Simulation summary

gaseous WCl5(OMe2)⁻, triplet, anion of: pentachloro(dimethyl ether)tungsten by ωB97X-D3(BJ) -> zero-point vibrational energy 2.424 eV
gaseous P(OMe)3⁺, doublet, cation of: trimethoxyphosphine by ωB97X-D3(BJ) -> zero-point vibrational energy 3.540 eV
gaseous TaCl2(NMe2)⁺, doublet, cation of: dichloro(dimethylamido)tantalum by ωB97X-D3(BJ) -> zero-point vibrational energy 2.326 eV
gaseous SbH2(NHMe)⁻, doublet, anion of: dihydrido(methylamido)antimony by ωB97X-D3(BJ) (remark: the ion is at best metastable) -> zero-point vibrational energy 1.742 eV